Simulation summary

tetragonal (P42/nmc) Hf0.5Zr0.5O2 with N on 3.12% of the anion sites and compensating vacancies on 1.56% of the O sites, clamped to the polar phase's (111) plane at +2% biaxial strain, in its own lowest orientation, one quasi-random Hf16Zr16O61N2 cell by r2SCAN+rVV10 (remark: not checked against measurements; the tetragonal cell is distorted, and is tetragonal only on average) → shortest edge of the pseudocubic cell 5.103 Å, middle edge of the pseudocubic cell 5.116 Å, longest edge of the pseudocubic cell 5.201 Å
Hf0.5Zr0.5O2:Y,Cl (P21/c monoclinic) with 6.25% cation-site Y and 3.12% anion-site Cl, fully relaxed Hf15Zr15Y2O62Cl2 supercell, one special quasi-random structure by LDA (remark: not checked against measurements) → shortest edge of the pseudocubic cell 5.092 Å, middle edge of the pseudocubic cell 5.212 Å, longest edge of the pseudocubic cell 5.228 Å
antipolar orthorhombic (Pbca) ZrO2 with S on 3.12% of the anion sites, Zr32O62S2 supercell, cell shape and volume relaxed to zero stress by r2SCAN+rVV10 (remark: not checked against measurements) → shortest edge of the pseudocubic cell 5.061 Å, middle edge of the pseudocubic cell 5.108 Å, longest edge of the pseudocubic cell 5.301 Å
antipolar orthorhombic (Pbca) Hf0.5Zr0.5O2 co-doped with 6.25 cat.% Sr and 12.5 cat.% Ta, fully relaxed Hf13Zr13Ta4Sr2O64 supercell, one special quasi-random structure by r²SCAN (remark: not checked against measurements) → shortest edge of the pseudocubic cell 5.042 Å, middle edge of the pseudocubic cell 5.098 Å, longest edge of the pseudocubic cell 5.264 Å
orthorhombic Pca2₁ Hf0.5Zr0.5O2, epitaxially strained to the (011) plane of the polar phase at -2% biaxial strain, in its own lowest-energy orientation, single Hf16Zr16O64 SQS by LDA (remark: not checked against measurements) → shortest edge of the pseudocubic cell 5.006 Å, middle edge of the pseudocubic cell 5.007 Å, longest edge of the pseudocubic cell 5.094 Å
non-polar orthorhombic (Pbcn) ZrO2 with N on 3.12% of the anion sites and Cl on 3.12% of the anion sites, Zr32O60N2Cl2 supercell, cell shape and volume relaxed to zero stress by r2SCAN+rVV10 (remark: not checked against measurements) → shortest edge of the pseudocubic cell 5.052 Å, middle edge of the pseudocubic cell 5.226 Å, longest edge of the pseudocubic cell 5.663 Å
HfO2, antipolar o-phase (Pbca), Mg on 3.12% of cation sites, 1.56% of O sites vacant for charge compensation and another 1.56% of O sites vacant without compensation, fully relaxed Hf31MgO62 supercell, one special quasi-random structure by r²SCAN (remark: not checked against measurements) → shortest edge of the pseudocubic cell 5.002 Å, middle edge of the pseudocubic cell 5.066 Å, longest edge of the pseudocubic cell 5.217 Å
ferroelectric orthorhombic (Pca2_1) Hf0.5Zr0.5O2 with 3.12% uncompensated oxygen vacancies (per O site), epitaxially strained to the (111) plane of the polar phase at +2% biaxial strain, in its own lowest-energy orientation, single Hf16Zr16O62 SQS by r²SCAN (remark: not checked against measurements) → shortest edge of the pseudocubic cell 5.092 Å, middle edge of the pseudocubic cell 5.098 Å, longest edge of the pseudocubic cell 5.311 Å
antipolar orthorhombic (Pbca) ZrO2 with La on 12.5% of the cation sites and W on 6.25% of the cation sites, stress-free, one quasi-random Zr26La4W2O64 cell by GGA-PBEsol (remark: not checked against measurements) → shortest edge of the pseudocubic cell 5.105 Å, middle edge of the pseudocubic cell 5.142 Å, longest edge of the pseudocubic cell 5.303 Å
P42/nmc-phase HfO2 whose cation sites are 18.8% Pr and whose O sites are 4.69% vacant, the vacancies compensating the dopant, fully relaxed Hf26Pr6O61 supercell, one special quasi-random structure by GGA-PBEsol (remark: not checked against measurements; the tetragonal cell is distorted, and is tetragonal only on average; nearer to cubic than to tetragonal) → shortest edge of the pseudocubic cell 5.147 Å, middle edge of the pseudocubic cell 5.158 Å, longest edge of the pseudocubic cell 5.179 Å
Ba-substituted Pbca Hf0.5Zr0.5O2 (antipolar orthorhombic), Ba/(all cations) = 3.12%, compensating O vacancy site fraction = 1.56%, epitaxially strained to the (001) plane of the polar phase at +2% biaxial strain, in its own lowest-energy orientation, single Zr16Hf15BaO63 SQS by r2SCAN+rVV10 (remark: not checked against measurements) → shortest edge of the pseudocubic cell 4.951 Å, middle edge of the pseudocubic cell 5.143 Å, longest edge of the pseudocubic cell 5.377 Å
La-substituted Pbca ZrO2 (antipolar orthorhombic), La/(all cations) = 12.5%, compensating O vacancy site fraction = 3.12%, epitaxially strained to the (111) plane of the polar phase at +2% biaxial strain, in its own lowest-energy orientation, single Zr28La4O62 SQS by LDA (remark: not checked against measurements) → shortest edge of the pseudocubic cell 5.132 Å, middle edge of the pseudocubic cell 5.157 Å, longest edge of the pseudocubic cell 5.239 Å
Gd-substituted Pbca HfO2 (antipolar orthorhombic), Gd/(all cations) = 6.25%, compensating O vacancy site fraction = 1.56%, epitaxially strained to the (001) plane of the polar phase at -1% biaxial strain, in its own lowest-energy orientation, single Hf30Gd2O63 SQS by LDA (remark: not checked against measurements) → shortest edge of the pseudocubic cell 4.946 Å, middle edge of the pseudocubic cell 5.060 Å, longest edge of the pseudocubic cell 5.147 Å
Hf0.5Zr0.5O2:La,H (P21/c monoclinic) with 3.12% cation-site La and 1.56% anion-site H, fully relaxed Zr16Hf15LaO63H supercell, one special quasi-random structure by r2SCAN+rVV10 (remark: not checked against measurements) → shortest edge of the pseudocubic cell 5.128 Å, middle edge of the pseudocubic cell 5.220 Å, longest edge of the pseudocubic cell 5.284 Å
Sc-substituted Pbca ZrO2 (antipolar orthorhombic), Sc/(all cations) = 12.5%, compensating O vacancy site fraction = 3.12%, epitaxially strained to the (001) plane of the polar phase at +2% biaxial strain, in its own lowest-energy orientation, single Zr28Sc4O62 SQS by GGA-PBEsol (remark: not checked against measurements) → shortest edge of the pseudocubic cell 4.964 Å, middle edge of the pseudocubic cell 5.154 Å, longest edge of the pseudocubic cell 5.323 Å
Ga-substituted Pbca ZrO2 (antipolar orthorhombic), Ga/(all cations) = 12.5%, compensating O vacancy site fraction = 3.12%, epitaxially strained to the (111) plane of the polar phase at 0% biaxial strain, in its own lowest-energy orientation, single Zr28Ga4O62 SQS by LDA (remark: not checked against measurements) → shortest edge of the pseudocubic cell 4.977 Å, middle edge of the pseudocubic cell 5.023 Å, longest edge of the pseudocubic cell 5.187 Å
antipolar orthorhombic (Pbca) HfO2 with Se on 1.56% of the anion sites, Hf32O63Se supercell, cell shape and volume relaxed to zero stress by LDA (remark: not checked against measurements) → shortest edge of the pseudocubic cell 4.973 Å, middle edge of the pseudocubic cell 5.014 Å, longest edge of the pseudocubic cell 5.199 Å
non-polar orthorhombic (Pbcn) HfO2 with Al on 6.25% of the cation sites and Ta on 6.25% of the cation sites, clamped to the polar phase's (001) plane at -2% biaxial strain, in its own lowest orientation, one quasi-random Hf28Al2Ta2O64 cell by GGA-PBEsol (remark: not checked against measurements) → shortest edge of the pseudocubic cell 4.881 Å, middle edge of the pseudocubic cell 5.125 Å, longest edge of the pseudocubic cell 5.677 Å
P42/nmc-phase ZrO2 whose cation sites are 6.25% Nd and whose O sites are 1.56% vacant, the vacancies compensating the dopant, epitaxially strained to the (001) plane of the polar phase at 0% biaxial strain, in its own lowest-energy orientation, single Zr30Nd2O63 SQS by r2SCAN+rVV10 (remark: not checked against measurements) → shortest edge of the pseudocubic cell 5.083 Å, middle edge of the pseudocubic cell 5.116 Å, longest edge of the pseudocubic cell 5.295 Å
polar Pca2₁ phase of HfO2 doped with N on 3.12% of anion sites and compensated by vacancies on 1.56% of O sites, epitaxially constrained to the polar phase's -2% biaxially strained (111) plane, in its own most stable orientation, Hf32O61N2 cell by GGA-PBEsol (remark: not checked against measurements) → shortest edge of the pseudocubic cell 4.995 Å, middle edge of the pseudocubic cell 5.021 Å, longest edge of the pseudocubic cell 5.188 Å
antipolar orthorhombic (Pbca) Hf0.5Zr0.5O2 with Y on 12.5% of the cation sites and Mo on 6.25% of the cation sites, stress-free, one quasi-random Hf13Zr13Y4Mo2O64 cell by r2SCAN+rVV10 (remark: not checked against measurements) → shortest edge of the pseudocubic cell 5.046 Å, middle edge of the pseudocubic cell 5.093 Å, longest edge of the pseudocubic cell 5.261 Å
antipolar orthorhombic (Pbca) HfO2 co-doped with 6.25 cat.% Sr and 12.5 cat.% Nb, fully relaxed Hf26Nb4Sr2O64 supercell, one special quasi-random structure by GGA-PBEsol (remark: not checked against measurements) → shortest edge of the pseudocubic cell 5.007 Å, middle edge of the pseudocubic cell 5.066 Å, longest edge of the pseudocubic cell 5.235 Å
antipolar orthorhombic (Pbca) ZrO2 with Al on 3.12% of the cation sites and H on 1.56% of the anion sites, stress-free, one quasi-random Zr31AlO63H cell by r²SCAN (remark: not checked against measurements) → shortest edge of the pseudocubic cell 5.035 Å, middle edge of the pseudocubic cell 5.080 Å, longest edge of the pseudocubic cell 5.253 Å
Ti-substituted Pbca Hf0.5Zr0.5O2 (antipolar orthorhombic), Ti/(all cations) = 12.5%, epitaxially strained to the (111) plane of the polar phase at +2% biaxial strain, in its own lowest-energy orientation, single Hf14Zr14Ti4O64 SQS by GGA-PBEsol (remark: not checked against measurements) → shortest edge of the pseudocubic cell 5.014 Å, middle edge of the pseudocubic cell 5.066 Å, longest edge of the pseudocubic cell 5.251 Å
monoclinic (P21/c) Hf0.5Zr0.5O2 with Ba on 3.12% of the cation sites and W on 3.12% of the cation sites, stress-free, one quasi-random Hf15Zr15BaWO64 cell by HSE (remark: not checked against measurements) → shortest edge of the pseudocubic cell 5.167 Å, middle edge of the pseudocubic cell 5.201 Å, longest edge of the pseudocubic cell 5.334 Å
antipolar orthorhombic (Pbca) Hf0.5Zr0.5O2 with La on 12.5% of the cation sites and compensating vacancies on 3.12% of the O sites, clamped to the polar phase's (001) plane at -2% biaxial strain, in its own lowest orientation, one quasi-random Hf14Zr14La4O62 cell by r2SCAN+rVV10 (remark: not checked against measurements) → shortest edge of the pseudocubic cell 5.009 Å, middle edge of the pseudocubic cell 5.182 Å, longest edge of the pseudocubic cell 5.314 Å
Be-substituted Pbca Hf0.5Zr0.5O2 (antipolar orthorhombic), Be/(all cations) = 3.12%, compensating O vacancy site fraction = 1.56%, epitaxially strained to the (111) plane of the polar phase at -2% biaxial strain, in its own lowest-energy orientation, single Zr16Hf15BeO63 SQS by GGA-PBEsol (remark: not checked against measurements) → shortest edge of the pseudocubic cell 4.981 Å, middle edge of the pseudocubic cell 5.042 Å, longest edge of the pseudocubic cell 5.197 Å
HfO2:Sn (Pca2₁, Sn on 6.25% of cation sites), epitaxially strained to the (111) plane of the polar phase at -2% biaxial strain, in its own lowest-energy orientation, single Hf30Sn2O64 SQS by GGA-PBEsol (remark: not checked against measurements) → shortest edge of the pseudocubic cell 4.987 Å, middle edge of the pseudocubic cell 5.003 Å, longest edge of the pseudocubic cell 5.188 Å
monoclinic (P21/c) ZrO2 with Al on 12.5% of the cation sites and compensating vacancies on 3.12% of the O sites, clamped to the polar phase's (001) plane at -2% biaxial strain, in its own lowest orientation, one quasi-random Zr28Al4O62 cell by r2SCAN+rVV10 (remark: not checked against measurements) → shortest edge of the pseudocubic cell 4.915 Å, middle edge of the pseudocubic cell 5.171 Å, longest edge of the pseudocubic cell 5.288 Å
tetragonal (P42/nmc) ZrO2 with Se on 3.12% of the anion sites, stress-free, Zr32O62Se2 cell by r²SCAN (remark: not checked against measurements; the tetragonal cell is distorted, and is tetragonal only on average) → shortest edge of the pseudocubic cell 5.154 Å, middle edge of the pseudocubic cell 5.167 Å, longest edge of the pseudocubic cell 5.331 Å
Sr/Nb co-doped tetragonal ZrO2 (P42/nmc) with 6.25% Sr and 12.5% Nb on the cation sites, fully relaxed Zr26Nb4Sr2O64 supercell, one special quasi-random structure by LDA (remark: not checked against measurements; the tetragonal cell is distorted, and is tetragonal only on average) → shortest edge of the pseudocubic cell 5.049 Å, middle edge of the pseudocubic cell 5.064 Å, longest edge of the pseudocubic cell 5.129 Å
antipolar orthorhombic (Pbca) Hf0.25Zr0.75O2 with Sr on 3.12% of the cation sites and compensating vacancies on 1.56% of the O sites, stress-free, one quasi-random Zr24Hf7SrO63 cell by r²SCAN (remark: not checked against measurements) → shortest edge of the pseudocubic cell 5.043 Å, middle edge of the pseudocubic cell 5.117 Å, longest edge of the pseudocubic cell 5.274 Å